With harmonic transition-state theory on r2SCAN+rVV10//rev-vdW-DF2, we obtain for HCOOH* → HCOO* + H* on ethylbenzene-precovered Ru(10-15) (1.8 molecules/nm²) (1.69 nm² cell, PhEt: ethylbenzene) (remark: the same calculation in rev-vdW-DF2 missed its lab check on clean surfaces' barriers; any barrier to entering the layer is left out) a log10(reaction probability per collision from the gas) at 300 °C, site blocking by the layer ignored of 0.0.
Calculations on Ir(acac)(CO)2* = Ir(CO)2* + acac* on Ir(211) (Al precoverage 4.4 nm⁻²) (1.82 nm² cell, acac: acetylacetonate) with harmonic transition-state theory on r2SCAN+rVV10//rev-vdW-DF2 (remark: the same calculation in rev-vdW-DF2 missed its lab check on clean surfaces' barriers; no saddle, as the path falls straight to the products; may be too fast, as any rise to the separated fragments isn't counted) yield a log10 of the reaction probability per incident gas molecule at 300 °C of 0.0.
Calculations on the reaction Mo(C6H6)2* → Mo(cyclo[CCHCHCHCHCH])(C6H6)* + H* on Si-terminated tetragonal MoSi2(112) precovered with 6.1 Cl per nm² (1.65 nm² cell) with harmonic transition-state theory on RPBE//rev-vdW-DF2 (remark: the surface itself rearranges; the layer rearranges into a higher form than its reference, and a lower one may exist; the search may have missed a lower arrangement of the layer; may include a further rebuilding of the surface; any barrier to entering the layer is left out; only an estimate, as no saddle converged; may be too fast, as any rise to the separated fragments isn't counted) yield a log10(reaction probability per collision from the gas) at 300 °C, site blocking by the layer ignored of -27.9.
With harmonic transition-state theory on RPBE//rev-vdW-DF2, we obtain for the reaction Ni(CH2CHCH2)(Cp)* → Ni(CH2CHCH)(Cp)* + H* on Al/Ni-terminated NiAl(110) precovered with 22.4 Ni per nm² (0.94 nm² cell) (remark: the surface itself rearranges; the layer rearranges into a higher form than its reference, and a lower one may exist; only an estimate, as no saddle converged; may be too fast, as any rise to the separated fragments isn't counted) a log10 of the reaction probability per incident gas molecule at 300 °C of 0.0.
With harmonic transition-state theory on RPBE//rev-vdW-DF2, we obtain for the reaction Ti(CH3CH(CH3)O)4* → Ti(CH3CH(CH3)O)3(CH3C(CH3)O)* + H* on Si-terminated C54-TiSi2(111) precovered with 4.4 I per nm² (1.82 nm² cell) (remark: may be too fast, as any rise to the separated fragments isn't counted) a log10(reaction probability per collision from the gas) at 300 °C, site blocking by the layer ignored of -30.2.
With harmonic transition-state theory on rev-vdW-DF2, we obtain for the reaction RuO4* → RuO3* + O* on Ru/Si-terminated CsCl-type RuSi(110) precovered with 16.5 Ru per nm² (0.97 nm² cell) (remark: this method missed its lab check on clean surfaces' barriers; the surface itself rearranges; the program warned about an electronic state; may be too fast, as any rise to the separated fragments isn't counted) a log10 of the reaction probability per incident gas molecule at 300 °C of 0.0.
Calculations on the HF* dissociation step to F* + H* on IrAl(110), Al/Ir termination, 11.7 F per nm² precoverage (1.02 nm² cell) with harmonic transition-state theory on optB88-vdW//rev-vdW-DF2 (remark: the same calculation in rev-vdW-DF2 missed its lab check on clean surfaces' barriers; the layer has a lower arrangement that the search missed; the surface itself rearranges; counts from the reactant's rearranged layer; the top may be too high, as its layer is in a higher form than the reactant's; may include a further rebuilding of the surface; any barrier to entering the layer is left out) yield a log10(reaction probability per collision from the gas) at 300 °C, site blocking by the layer ignored of -2.9.
With harmonic transition-state theory on rev-vdW-DF2, we obtain for the formation of 2 O* from surface-bound O2 on the (211) facet of Rh with 1.7 Cp rings per nm² already adsorbed (1.78 nm² cell) (remark: this method missed its lab check on clean surfaces' barriers; the search may have missed a lower arrangement of the layer; any barrier to entering the layer is left out) a log10(reaction probability per collision from the gas) at 300 °C, site blocking by the layer ignored of 0.0.
Calculations on the dissociation of Al(CH3)3* into Al(CH3)2* and CH3* on the Al-terminated RuAl(100) slab precovered by CO at 11.2 per nm² (1.07 nm² cell) with harmonic transition-state theory on RPBE//rev-vdW-DF2 (remark: the surface itself rearranges; the layer rearranges into a higher form than its reference, and a lower one may exist; the path may rise further; only an estimate, as no saddle converged) yield a log10(reaction probability per collision from the gas) at 300 °C, site blocking by the layer ignored of -68.9.
Calculations on the transfer of one hydrogen atom from (CH3)3CNH2* to the surface, leaving (CH3)3CNH*, on Mo(110) initially covered with 2.3 EtCp groups/nm² (1.75 nm² cell) with harmonic transition-state theory on r2SCAN+rVV10//rev-vdW-DF2 (remark: the same calculation in rev-vdW-DF2 missed its lab check on clean surfaces' barriers; any barrier to entering the layer is left out; may be too fast, as any rise to the separated fragments isn't counted) yield a log10(reaction probability per collision from the gas) at 300 °C, site blocking by the layer ignored of -3.6.
With harmonic transition-state theory on rev-vdW-DF2, we obtain for the SiCl2SiCl3–Cl bond-breaking step Si2Cl6* → SiCl2SiCl3* + Cl* on Si-terminated CoSi2(111) with 5.4 CH2CHCH2 nm⁻² preadsorbed (1.12 nm² cell) (remark: this method missed its lab check on clean surfaces' barriers; the barrier may be too high, as the path starts above the reactants' lowest state; the surface itself rearranges; the layer rearranges into a higher form than its reference, and a lower one may exist; the barrier may be too low, as DFT didn't follow the whole path; may be too fast, as any rise to the separated fragments isn't counted) a log10(reaction probability per collision from the gas) at 300 °C, site blocking by the layer ignored of -11.0.
With harmonic transition-state theory on RPBE//rev-vdW-DF2, we obtain for the dissociation of Ni(CH2CHCH2)2* into Ni(CH2CHCH2)* and CH2CHCH2* on the Si-terminated NiSi2(111) slab precovered by CH3 at 5.2 per nm² (1.15 nm² cell) (remark: the barrier may be too high, as the path starts above the reactants' lowest state; the saddle has no imaginary mode on a rigid slab; may be too fast, as any rise to the separated fragments isn't counted) a log10(reaction probability per collision from the gas) at 300 °C, site blocking by the layer ignored of -13.7.
With harmonic transition-state theory on RPBE//rev-vdW-DF2, we obtain for the SiH2CH3–H bond-breaking step SiH3CH3* → SiH2CH3* + H* on Si-terminated Mo3Si(110) with 3.7 PF3 nm⁻² preadsorbed (1.35 nm² cell) (remark: the saddle has no imaginary mode on a rigid slab; the layer rearranges into a higher form than its reference, and a lower one may exist) a log10(reaction probability per collision from the gas) at 300 °C, site blocking by the layer ignored of -7.1.
Calculations on the reaction Al(CH3)2Cl* → Al(CH3)2* + Cl* on Al/Co-terminated CoAl(110) precovered with 6.6 CO per nm² (0.91 nm² cell) with harmonic transition-state theory on RPBE//rev-vdW-DF2 (remark: any barrier to entering the layer is left out; may be too fast, as any rise to the separated fragments isn't counted) yield a log10(reaction probability per collision from the gas) at 300 °C, site blocking by the layer ignored of -14.8.
Calculations on the reaction Al(CH3)2Cl* → Al(CH3)Cl* + CH3* on Al/Sc-terminated Al3Sc(111) precovered with 5.2 I per nm² (1.16 nm² cell) with harmonic transition-state theory on r2SCAN+rVV10//rev-vdW-DF2 (remark: the same calculation in rev-vdW-DF2 missed its lab check on clean surfaces' barriers; the layer rearranges into a higher form than its reference, and a lower one may exist; any barrier to entering the layer is left out; may be too fast, as any rise to the separated fragments isn't counted) yield a log10(reaction probability per collision from the gas) at 300 °C, site blocking by the layer ignored of -5.5.